Compound & Space group & Functional & Shortest Cr nearest-neighbour distance [Å] & Longest Cr bond length in the first coordination shell [Å] \\
\hline
V2CrTa3C6 & C2/m, monoclinic & PBEsol & 2.096 & 2.096 \\
VCrSe2 & C2/m & PBE & 2.563 & 3.002 \\